Calculated properties

| crystal | symmetry | theory | mean atomic volume [Å^3/atom] |
|---|---|---|---|
| ZrWGe2 | P-6m2 | optB88-vdW | 18.0 |
| AlGaPd | F-43m | r2SCAN | 17.1 |